DFT-r2SCAN gives a (100)-oriented surface of H$_5$Na$_3$Ni (space group Cmcm, orthorhombic) (terminated by NaH over NaNiH$_3$) an out-of-plane displacement of outer hydrogen atoms (positive away from the slab centre) of -0.06 Å and an out-of-plane displacement of outer sodium atoms (positive away from the slab centre) of -0.18 Å.

r2SCAN with HSE06 band edges gives Li substituting for Zn in N$_3$TaZn$_2$ (space group Cmc2$_1$, orthorhombic) (remark: further charges may be stable) an unpaired-electron count n$_{unp}$ at a net charge of 0 of 1 and an unpaired-electron count n$_{unp}$ at a net charge of -1 of 0.00.

DFT-r2SCAN gives hexagonal HfPRu an E$_{form}$ of -1.14 eV/atom.

DFT-r2SCAN predicts that the (110) surface of MnIr8 (space group I4/mmm) (ending in 3 Ir over MnIr2) has an out-of-plane displacement of outer iridium atoms (positive away from the slab centre) of -0.10 Å.